DFT results

Formula & Space group & Case & Method & Result \\
\hline
YFe₈In₄ & I4/mmm & - & r²SCAN & bulk modulus B 112 GPa \\
Mn₂Rh & I4/mmm & (1 1 0) surface plane & r²SCAN & work function φ 4.43 eV \\